{"formula": "Pb2HfTiO6", "sg": "#107", "case": "pressurized to 5 GPa", "xc": "rev-vdW-DF2", "harmonic mean of the directional hole effective masses [m0]": 0.448}
{"formula": "Ge2SSe", "sg": "#166", "xc": "DFT (PBEsol)", "C44 [GPa]": 72.72}
{"formula": "In3GaAs4", "sg": "R3m", "case": "+0.8% biaxial strain in the (0001) plane", "xc": "MACE-MPA-0 (machine-learned potential)", "volume [A^3/atom]": 28.6}
{"formula": "BiTiO3", "sg": "#221", "case": "pressurized to 8 GPa", "xc": "r2SCAN meta-GGA", "lattice parameter a [Å]": 3.893, "D_calc [g/cm^3]": 8.579, "average nearest-neighbor distance [Å]": 2.108, "d_min(Bi–first shell) [Å]": 2.753, "maximum first-shell Bi–neighbour separation r_max [Å]": 2.753, "ΔV/V_0 [%]": -3.728}
{"formula": "Ba2MnSO6", "sg": "#225", "xc": "r2SCAN meta-GGA", "largest atomic spin magnetic moment [μB]": 4.500}
{"formula": "CsCdIBr2", "sg": "#123", "xc": "DFT (PBEsol)", "remark": "doubtful: it includes the strain energy of another functional's geometry", "formation energy from the elements [eV per atom]": -1.29}
{"formula": "Ga2AsCl", "sg": "#31", "case": "+3.38% shear, axes [001] and [010]", "xc": "DFT-LDA", "electronic density of states near the Fermi level (within about 0.2 eV) [states/eV per atom]": 0.059, "E_strained − E_unstrained [meV per atom]": 2.780, "shear stress τ [GPa]": 0.995}
{"formula": "SnGeSi4O12", "sg": "#5", "case": "biaxial ε_∥ = -0.8%, (001) plane", "xc": "HSE06@PBE", "calculated band gap [eV]": 5.60}